Simulation summary

1. 4H-SiC in #186, As-for-Si substitution paired with a vanadium-for-Si substitution, 4H polytype, charge 0, spin 1, on the hexagonal site of Si and the quasi-cubic site of Si, about Cs symmetry, nucleus: V with 4 C at 2.01 to 2.07 Å, part of the defect and with the most spin: r2SCAN on HSE06 geometries (remark: not checked against measurements) eQV_zz/h (⁵¹V) -0.67 MHz